| crystal | symmetry | system | theory | displacement of Nb from the lattice site in charge state 0 [angstrom] |
|---|---|---|---|---|
| GeSi3 | P-4m2 | Nb on Si's site, an ordered alloy, on the 2g site with 2 Si + 2 Ge neighbours at a mean 2.38 Å | r2SCAN meta-GGA | 0.01 |